First-principles data

Formula	Case	Method	Remark	Energy barrier for the surface reaction from the adsorbed initial state [eV]
reaction Ru(chd)(CO)* → Ru(chd)* + CO* on Ru(10-11)	chd: 1,3-cyclohexadiene	r²SCAN+rVV10//rev-vdW-DF2	the same calculation in rev-vdW-DF2 missed its lab check; the barrier may be far too high, as the path may not begin at the reactant's lowest pose	0.99
the reaction CHCN* → CH* + CN* on Mo(110)	-	RPBE//rev-vdW-DF2	-	0.44